First-principles data

- CsAuCd4As2 in #166: PBEsol electron-phonon resistivity at 300 K along the direction of highest conductivity 10.71 micro-ohm cm, electrical resistivity anisotropy ratio (max/min) 51.60, line resistivity at 8 nm linewidth and 300 K (square cross-section) 28.1 micro-ohm cm
- Na2LaI5 in #12: r2SCAN theoretical density 3.91 g/cm^3, E_coh per atom 3.15 eV/atom
- D023 HfAl3 in I4/mmm: anisotropic Eliashberg theory in r2SCAN Tc within anisotropic Migdal-Eliashberg theory at the r2SCAN level 0.0 K
- BaHS(BH4) in Cm: r2SCAN+rVV10 mean atomic volume 13.4 Å³/atom
- Sr3AlN in #221: r2SCAN mean atomic volume 29.1 Å³/atom
- LiPaN2 in #141: r2SCAN magnetic moment 0.00 Bohr magnetons per atom
- Na3Li9As4 in Pm-3m: r2SCAN (remark: without LO-TO splitting) highest Γ-point phonon frequency 425 cm⁻¹
- YbAl2Ge2 in P-3m1: PBEsol line resistivity at 8 nm linewidth and 300 K (square cross-section) 34.9 micro-ohm cm